With r2SCAN meta-GGA, we obtain for an As dangling bond backed by one each of As, Ga and In, with an Cl atom added, near the interface of Al2O3 on As-terminated In0.5Ga0.5As(001) (1.3 Å into the In0.5Ga0.5As from interface 2, the lower As-terminated (001) face of In0.5Ga0.5As against Al2O3) (remark: one site in one model; one charge is only metastable; a lower structure may be missing; the passivant also bonds to other atoms; the passivant doesn't stay bonded at the defect; the defect moves or rebonds away from this site; a nearby site is lower; a lower state of another sort isn't counted; the same calculation in HSE06 missed its lab check) a 0/-1 trap level above the In0.5Ga0.5As valence band edge of -0.12 eV.